Calculated properties

[DFT-r2SCAN] Ga2IrLa8 (space group C2/m): absorption cross section per unit volume of a small sphere in water from 400 to 700 nm = 15 μm²/μm³, absorption cross section per unit volume of a small sphere in water from 700 to 1350 nm = 4.0 μm²/μm³
[DFT-r2SCAN] Cu2In3Zr3 (space group P-62m): absorption cross section per unit volume of a small sphere in water from 400 to 700 nm = 15 μm²/μm³, absorption cross section per unit volume of a small sphere in water from 700 to 1350 nm = 3.6 μm²/μm³
[r²SCAN+rVV10] Cu2GeHgSe2Te2 (space group C2): absorption cross section per unit volume of a small sphere in water from 400 to 700 nm = 9.9 μm²/μm³, absorption cross section per unit volume of a small sphere in water from 700 to 1350 nm = 4.2 μm²/μm³
[r²SCAN+rVV10] Y4PtAsTe2 (space group P2/m): absorption cross section per unit volume of a small sphere in water from 400 to 700 nm = 8.5 μm²/μm³, absorption cross section per unit volume of a small sphere in water from 700 to 1350 nm = 14 μm²/μm³
[DFT-r2SCAN] AgNbS2 (space group P63/mmc): absorption cross section per unit volume of a small sphere in water from 400 to 700 nm = 10 μm²/μm³, absorption cross section per unit volume of a small sphere in water from 700 to 1350 nm = 3.6 μm²/μm³
[DFT-r2SCAN] CeCu2Zn3 (space group P6/mmm): absorption cross section per unit volume of a small sphere in water from 400 to 700 nm = 25 μm²/μm³, absorption cross section per unit volume of a small sphere in water from 700 to 1350 nm = 4.5 μm²/μm³
[DFT-r2SCAN] CHf2Sc2Sn2 (space group I4/mmm): absorption cross section per unit volume of a small sphere in water from 400 to 700 nm = 14 μm²/μm³, absorption cross section per unit volume of a small sphere in water from 700 to 1350 nm = 4.7 μm²/μm³
[r²SCAN+rVV10] HgOPb (space group P4/nmm): absorption cross section per unit volume of a small sphere in water from 400 to 700 nm = 4.3 μm²/μm³, absorption cross section per unit volume of a small sphere in water from 700 to 1350 nm = 0.05 μm²/μm³
[DFT-r2SCAN] La3Rh4Si4 (space group I-43m): absorption cross section per unit volume of a small sphere in water from 400 to 700 nm = 14 μm²/μm³, absorption cross section per unit volume of a small sphere in water from 700 to 1350 nm = 4.7 μm²/μm³
[DFT-r2SCAN] Ga9Y2Zr (space group P4/mmm): absorption cross section per unit volume of a small sphere in water from 400 to 700 nm = 11 μm²/μm³, absorption cross section per unit volume of a small sphere in water from 700 to 1350 nm = 4.2 μm²/μm³
[DFT-r2SCAN] Zr2CuAs (space group Amm2): absorption cross section per unit volume of a small sphere in water from 400 to 700 nm = 13 μm²/μm³, absorption cross section per unit volume of a small sphere in water from 700 to 1350 nm = 6.6 μm²/μm³
[r²SCAN+rVV10] La2PS (space group R-3m): absorption cross section per unit volume of a small sphere in water from 400 to 700 nm = 8.7 μm²/μm³, absorption cross section per unit volume of a small sphere in water from 700 to 1350 nm = 26 μm²/μm³
[DFT-r2SCAN] CuInPtRh (space group F-43m): absorption cross section per unit volume of a small sphere in water from 400 to 700 nm = 18 μm²/μm³, absorption cross section per unit volume of a small sphere in water from 700 to 1350 nm = 5.3 μm²/μm³
[r²SCAN+rVV10] Ag2GaMgTe4 (space group I-4): absorption cross section per unit volume of a small sphere in water from 400 to 700 nm = 6.3 μm²/μm³, absorption cross section per unit volume of a small sphere in water from 700 to 1350 nm = 12 μm²/μm³
[DFT-r2SCAN] Au8Ca (space group I4/mmm): absorption cross section per unit volume of a small sphere in water from 400 to 700 nm = 32 μm²/μm³, absorption cross section per unit volume of a small sphere in water from 700 to 1350 nm = 2.5 μm²/μm³
[DFT-r2SCAN] Ca2GePd (space group P21/m): absorption cross section per unit volume of a small sphere in water from 400 to 700 nm = 23 μm²/μm³, absorption cross section per unit volume of a small sphere in water from 700 to 1350 nm = 4.1 μm²/μm³
[r²SCAN+rVV10] As2BiSr4 (space group I-42d): absorption cross section per unit volume of a small sphere in water from 400 to 700 nm = 5.7 μm²/μm³, absorption cross section per unit volume of a small sphere in water from 700 to 1350 nm = 11 μm²/μm³
[DFT-r2SCAN] DyTc2 (space group P63/mmc): absorption cross section per unit volume of a small sphere in water from 400 to 700 nm = 11 μm²/μm³, absorption cross section per unit volume of a small sphere in water from 700 to 1350 nm = 3.1 μm²/μm³
[DFT-r2SCAN] CCuNiY2 (space group P4/mmm): absorption cross section per unit volume of a small sphere in water from 400 to 700 nm = 20 μm²/μm³, absorption cross section per unit volume of a small sphere in water from 700 to 1350 nm = 8.4 μm²/μm³
[r²SCAN+U] Cu6AmO8Cl (space group Fm-3m): absorption cross section per unit volume of a small sphere in water from 400 to 700 nm = 10 μm²/μm³, absorption cross section per unit volume of a small sphere in water from 700 to 1350 nm = 3.1 μm²/μm³
[DFT-r2SCAN] FeRhRuSi (space group F-43m): absorption cross section per unit volume of a small sphere in water from 400 to 700 nm = 8.1 μm²/μm³, absorption cross section per unit volume of a small sphere in water from 700 to 1350 nm = 4.0 μm²/μm³
[DFT-r2SCAN] Ag2Au8Al (space group C2/m): absorption cross section per unit volume of a small sphere in water from 400 to 700 nm = 30 μm²/μm³, absorption cross section per unit volume of a small sphere in water from 700 to 1350 nm = 1.3 μm²/μm³
[DFT-r2SCAN] AgGa5Y6 (space group Cmmm): absorption cross section per unit volume of a small sphere in water from 400 to 700 nm = 14 μm²/μm³, absorption cross section per unit volume of a small sphere in water from 700 to 1350 nm = 3.4 μm²/μm³
[DFT-r2SCAN] Ge2HoNi (space group Cmcm): absorption cross section per unit volume of a small sphere in water from 400 to 700 nm = 15 μm²/μm³, absorption cross section per unit volume of a small sphere in water from 700 to 1350 nm = 6.8 μm²/μm³